Simulation summary

[r²SCAN on r²SCAN+rVV10 geometries] uncovered (0001) face of ruthenium, Cl atom (bonded to 3 Ru of the surface; one of 2 alike) of reacted InCl3 (split into ClIn (on Ru) and 2 × Cl (on Ru)), coverage 0.99 per nm² (remark: other products may be lower): ground-state Bader charge of Cl = -0.46 e, Cl Bader charge (core-hole state, incl. hole charge) = -0.03 e, increase in the adsorbate's Bader electron population with the core hole (an overestimate of the charge transfer) = 0.62
[r²SCAN on r²SCAN+rVV10 geometries] hydroxylated α-Al₂O₃(0001) surface with 15.3 bridging OH groups per nm², Cl atom (in Cl2Ti; bonded to Ti; one of 2 alike) of the adsorbed product of the step O-H* + O-TiCl3* → (O)2TiCl2* + HCl (earlier: TiCl4 binds at O-H and loses Cl as HCl), coverage 0.73 per nm² (remark: the product may have lower forms): ground-state Bader charge of Cl = -0.67 e, Cl Bader charge (core-hole state, incl. hole charge) = 0.07 e, increase in the adsorbate's Bader electron population with the core hole (an overestimate of the charge transfer) = 0.27, range (max − min) of Cl 2p3/2 shifts over like atoms in the initial-state approximation = 0.30 eV